Within r2SCAN+rVV10 with HSE06 band edges, Fd-3m C (111) deposited on Fm-3m MgO (100) is found to have a valence-band offset (C minus MgO) of 2.06 eV and a conduction-band offset (C minus MgO) of 0.671 eV. P63/mmc MoTe2(0001) on P63/mmc GaS(0001) was studied in r2SCAN+rVV10 with HSE06 band edges, where its valence-band offset (MoTe2 minus GaS) equals 0.966 eV and its conduction-band offset (MoTe2 minus GaS) equals -0.103 eV. C2/c Ta2O5 (111) deposited on Pca21 HfO2 (100), coincidence cell 2 was studied in r2SCAN+rVV10 with HSE06 band edges, where its valence-band offset (Ta2O5 minus HfO2) equals 0.495 eV and its conduction-band offset (Ta2O5 minus HfO2) equals -0.859 eV. Pnma GdScO3 (110) deposited on P63/mmc WSe2 (0001) was studied in r2SCAN+rVV10 with HSE06 band edges (remark: 4f levels left out), where its valence-band offset (GdScO3 minus WSe2) equals -1.17 eV and its conduction-band offset (GdScO3 minus WSe2) equals 3.69 eV. R-3m LiRhO2 (0001) deposited on Fm-3m AgCl (110) was studied in r2SCAN+rVV10 with HSE06 band edges, where its valence-band offset (LiRhO2 minus AgCl) equals 0.288 eV and its conduction-band offset (LiRhO2 minus AgCl) equals 1.31 eV. Within r2SCAN+rVV10 with HSE06 band edges, Fm-3m MgSe(100) on P21/c Ba2Bi2O5(100) is found to have a valence-band offset (MgSe minus Ba2Bi2O5) of 0.823 eV and a conduction-band offset (MgSe minus Ba2Bi2O5) of 0.632 eV. Pm-3m TlBr (110) deposited on P63/mmc MoSe2 (0001), coincidence cell 2 was studied in r2SCAN+rVV10 with HSE06 band edges, where its valence-band offset (TlBr minus MoSe2) equals -0.403 eV and its conduction-band offset (TlBr minus MoSe2) equals 0.0459 eV. P63/mmc K3Sb (10-11) deposited on C2/m Ga2O3 (100) was studied in r2SCAN+rVV10 with HSE06 band edges, where its valence-band offset (K3Sb minus Ga2O3) equals 3.53 eV and its conduction-band offset (K3Sb minus Ga2O3) equals 0.229 eV. Pnnm InS (100) deposited on P21/m HfSe3 (101) was studied in r2SCAN+rVV10 with HSE06 band edges, where its valence-band offset (InS minus HfSe3) equals -0.702 eV and its conduction-band offset (InS minus HfSe3) equals 0.359 eV. Within r2SCAN+rVV10 with HSE06 band edges, C2/m Gd3BiO3 (100) deposited on F-43m GaAs (110) (remark: 4f levels left out) is found to have a valence-band offset (Gd3BiO3 minus GaAs) of 1.37 eV and a conduction-band offset (Gd3BiO3 minus GaAs) of 0.682 eV. Within r2SCAN+rVV10 with HSE06 band edges, Pnma SrZrO3 (001) deposited on F-43m LiAlGe (110) is found to have a valence-band offset (SrZrO3 minus LiAlGe) of -4.81 eV and a conduction-band offset (SrZrO3 minus LiAlGe) of 0.170 eV. Within r2SCAN+rVV10 with HSE06 band edges, Ibam SiSe2(110) on P212121 BaSiO3(001) is found to have a valence-band offset (SiSe2 minus BaSiO3) of 0.499 eV and a conduction-band offset (SiSe2 minus BaSiO3) of -3.30 eV. Within r2SCAN+rVV10 with HSE06 band edges, Pa-3 RuTe2 (100) deposited on Fm-3m CaTe (100) is found to have a valence-band offset (RuTe2 minus CaTe) of -0.172 eV and a conduction-band offset (RuTe2 minus CaTe) of -1.50 eV. Within r2SCAN+rVV10 with HSE06 band edges, R-3m Ca2PI (0001) deposited on C2/c GdNbO4 (22-1) (remark: 4f levels left out) is found to have a valence-band offset (Ca2PI minus GdNbO4) of 2.63 eV and a conduction-band offset (Ca2PI minus GdNbO4) of -0.230 eV. Within r2SCAN+rVV10 with HSE06 band edges, R-3 NiTiO3(0001) on P-3m1 BaMg2P2(0001) is found to have a valence-band offset (NiTiO3 minus BaMg2P2) of -2.39 eV and a conduction-band offset (NiTiO3 minus BaMg2P2) of 0.0193 eV. Cmcm BaCu4S3 (011) deposited on Fd-3m Ge (110) was studied in r2SCAN+rVV10 with HSE06 band edges, where its valence-band offset (BaCu4S3 minus Ge) equals -1.05 eV and its conduction-band offset (BaCu4S3 minus Ge) equals -0.854 eV. Fm-3m MgS (100) deposited on P42/nmc ZrO2 (101), coincidence cell 4 was studied in r2SCAN+rVV10 with HSE06 band edges, where its valence-band offset (MgS minus ZrO2) equals 2.06 eV and its conduction-band offset (MgS minus ZrO2) equals 0.202 eV. Within r2SCAN+rVV10 with HSE06 band edges, Pnma Ca2Sn (100) deposited on P42/mnm SnO2 (100) is found to have a valence-band offset (Ca2Sn minus SnO2) of 3.85 eV and a conduction-band offset (Ca2Sn minus SnO2) of 1.38 eV. Pnna GeAsSe(001) on F-43m AlSb(110) was studied in r2SCAN+rVV10 with HSE06 band edges, where its valence-band offset (GeAsSe minus AlSb) equals -1.23 eV and its conduction-band offset (GeAsSe minus AlSb) equals -0.507 eV. Within r2SCAN+rVV10 with HSE06 band edges, P-3m1 Nd2O3(0001) on Fd-3m Ge(111) (remark: 4f levels left out) is found to have a valence-band offset (Nd2O3 minus Ge) of -3.79 eV and a conduction-band offset (Nd2O3 minus Ge) of 0.812 eV. Within r2SCAN+rVV10 with HSE06 band edges, Pmc21 InGaN2 (100) [wurtzite (11-20)] deposited on Pnma LaYO3 (110) is found to have a valence-band offset (InGaN2 minus LaYO3) of 1.45 eV and a conduction-band offset (InGaN2 minus LaYO3) of -3.31 eV. Fm-3m K2PdCl6 (111) deposited on Pnnm InS (101) was studied in r2SCAN+rVV10 with HSE06 band edges, where its valence-band offset (K2PdCl6 minus InS) equals -1.66 eV and its conduction-band offset (K2PdCl6 minus InS) equals -1.41 eV. F-43m AlP (100) deposited on R-3m RbNdS2 (10-14), coincidence cell 2 was studied in r2SCAN+rVV10 with HSE06 band edges (remark: 4f levels left out), where its valence-band offset (AlP minus RbNdS2) equals -0.623 eV and its conduction-band offset (AlP minus RbNdS2) equals -1.43 eV. Within r2SCAN+rVV10 with HSE06 band edges, P4mm PbTiO3 (210) deposited on I4/mcm KN3 (001) is found to have a valence-band offset (PbTiO3 minus KN3) of -0.580 eV and a conduction-band offset (PbTiO3 minus KN3) of -3.24 eV. P-6c2 BaTiSi3O9 (0001) deposited on R-3 CrBr3 (0001) was studied in r2SCAN+rVV10 with HSE06 band edges, where its valence-band offset (BaTiSi3O9 minus CrBr3) equals -0.193 eV and its conduction-band offset (BaTiSi3O9 minus CrBr3) equals 1.87 eV. Within r2SCAN+rVV10 with HSE06 band edges, R-3c IrF3(01-12) on P21/c TaON(100) is found to have a valence-band offset (IrF3 minus TaON) of 0.858 eV and a conduction-band offset (IrF3 minus TaON) of 1.01 eV. P42/mnm ZnF2 (110) deposited on F-43m TmNiSb (110) was studied in r2SCAN+rVV10 with HSE06 band edges (remark: 4f levels left out), where its valence-band offset (ZnF2 minus TmNiSb) equals -5.09 eV and its conduction-band offset (ZnF2 minus TmNiSb) equals 0.677 eV. I-42d CuAlTe2 (110) deposited on Pm-3m BaSnO3 (100), coincidence cell 3 was studied in r2SCAN+rVV10 with HSE06 band edges, where its valence-band offset (CuAlTe2 minus BaSnO3) equals 2.72 eV and its conduction-band offset (CuAlTe2 minus BaSnO3) equals 2.25 eV. Within r2SCAN+rVV10 with HSE06 band edges, F-43m GaAs (110) deposited on P42/mnm CoF2 (100) is found to have a valence-band offset (GaAs minus CoF2) of 2.28 eV and a conduction-band offset (GaAs minus CoF2) of -1.38 eV. Within r2SCAN+rVV10 with HSE06 band edges, Pnma Ca2Sn (001) deposited on I41/amd TiO2 (101) is found to have a valence-band offset (Ca2Sn minus TiO2) of 3.46 eV and a conduction-band offset (Ca2Sn minus TiO2) of 0.243 eV. Within r2SCAN+rVV10 with HSE06 band edges, F-43m BN (110) deposited on P42/mnm MgF2 (100) is found to have a valence-band offset (BN minus MgF2) of 5.34 eV and a conduction-band offset (BN minus MgF2) of 1.50 eV. I4/mmm Nd2O2Te (102) deposited on Pm-3m SrTiO3 (100) was studied in r2SCAN+rVV10 with HSE06 band edges (remark: 4f levels left out), where its valence-band offset (Nd2O2Te minus SrTiO3) equals 2.55 eV and its conduction-band offset (Nd2O2Te minus SrTiO3) equals 1.39 eV.